First-principles data

[r²SCAN] titanium tungsten germanide Ti4W2Ge5 [Ibam]: imaginary part of the interband dielectric function at 3 eV = 14, imaginary part of the interband dielectric function at 5 eV = 13
[r²SCAN] intermetallic Mg2AlSn [P21/m]: imaginary part of the interband dielectric function at 0.5 eV = 17, imaginary part of the interband dielectric function at 0.75 eV = 13, imaginary part of the interband dielectric function at 1 eV = 11, imaginary part of the interband dielectric function at 1.25 eV = 14, imaginary part of the interband dielectric function at 1.5 eV = 24, imaginary part of the interband dielectric function at 2 eV = 45
[r²SCAN] NiSnAs [Pmn21]: imaginary part of the interband dielectric function at 3 eV = 23, imaginary part of the interband dielectric function at 5 eV = 7.1
[r²SCAN] intermetallic Y4Ru3 [I-43m]: imaginary part of the interband dielectric function at 0.5 eV = 35, imaginary part of the interband dielectric function at 0.75 eV = 11, imaginary part of the interband dielectric function at 1 eV = 31, imaginary part of the interband dielectric function at 1.25 eV = 27, imaginary part of the interband dielectric function at 1.5 eV = 20, imaginary part of the interband dielectric function at 2 eV = 21
[r²SCAN] intermetallic Ca2MgIr4Ga3 [P-4m2]: imaginary part of the interband dielectric function at 0.5 eV = 70, imaginary part of the interband dielectric function at 0.75 eV = 50, imaginary part of the interband dielectric function at 1 eV = 35, imaginary part of the interband dielectric function at 1.25 eV = 27, imaginary part of the interband dielectric function at 1.5 eV = 24, imaginary part of the interband dielectric function at 2 eV = 20
[r2SCAN+rVV10] KLa4Te5 [Immm]: imaginary part of the interband dielectric function at 3 eV = 2.7, imaginary part of the interband dielectric function at 5 eV = 8.3
[r²SCAN] V6IrPd [Pm-3]: imaginary part of the interband dielectric function at 3 eV = 18, imaginary part of the interband dielectric function at 5 eV = 9.3
[r²SCAN] intermetallic LaIrGa6 [P4/mmm]: imaginary part of the interband dielectric function at 3 eV = 16, imaginary part of the interband dielectric function at 5 eV = 9.7
[r²SCAN] intermetallic La2Pd3CuSn4 [P-4m2]: imaginary part of the interband dielectric function at 3 eV = 9.7, imaginary part of the interband dielectric function at 5 eV = 8.1
[r²SCAN] La4NiPt2 [C2/m]: imaginary part of the interband dielectric function at 0.5 eV = 61, imaginary part of the interband dielectric function at 0.75 eV = 50, imaginary part of the interband dielectric function at 1 eV = 35, imaginary part of the interband dielectric function at 1.25 eV = 26, imaginary part of the interband dielectric function at 1.5 eV = 20, imaginary part of the interband dielectric function at 2 eV = 16
[r²SCAN] ordered Sr0.5Ca0.5YS2 [P2/m]: imaginary part of the interband dielectric function at 0.5 eV = 0.91, imaginary part of the interband dielectric function at 0.75 eV = 0.58, imaginary part of the interband dielectric function at 1 eV = 8.1, imaginary part of the interband dielectric function at 1.25 eV = 4.1, imaginary part of the interband dielectric function at 1.5 eV = 2.0, imaginary part of the interband dielectric function at 2 eV = 0.95
[r²SCAN] HoIr2Si2 [I4/mmm]: imaginary part of the interband dielectric function at 0.5 eV = 20, imaginary part of the interband dielectric function at 0.75 eV = 23, imaginary part of the interband dielectric function at 1 eV = 23, imaginary part of the interband dielectric function at 1.25 eV = 27, imaginary part of the interband dielectric function at 1.5 eV = 18, imaginary part of the interband dielectric function at 2 eV = 15
[r²SCAN] ZrTa2Ir2Ga2 [R-3m]: imaginary part of the interband dielectric function at 3 eV = 16, imaginary part of the interband dielectric function at 5 eV = 10
[r²SCAN] yttrium cobalt iridium silicide YCoIrSi2 [I-4m2]: imaginary part of the interband dielectric function at 0.5 eV = 33, imaginary part of the interband dielectric function at 0.75 eV = 37, imaginary part of the interband dielectric function at 1 eV = 32, imaginary part of the interband dielectric function at 1.25 eV = 24, imaginary part of the interband dielectric function at 1.5 eV = 19, imaginary part of the interband dielectric function at 2 eV = 15
[r²SCAN] Sr8In2Al [Immm]: imaginary part of the interband dielectric function at 0.5 eV = 32, imaginary part of the interband dielectric function at 0.75 eV = 29, imaginary part of the interband dielectric function at 1 eV = 26, imaginary part of the interband dielectric function at 1.25 eV = 26, imaginary part of the interband dielectric function at 1.5 eV = 23, imaginary part of the interband dielectric function at 2 eV = 12
[r2SCAN+rVV10] Po2Se3 [C2/m]: imaginary part of the interband dielectric function at 0.5 eV = 48, imaginary part of the interband dielectric function at 0.75 eV = 29, imaginary part of the interband dielectric function at 1 eV = 22, imaginary part of the interband dielectric function at 1.25 eV = 23, imaginary part of the interband dielectric function at 1.5 eV = 36, imaginary part of the interband dielectric function at 2 eV = 46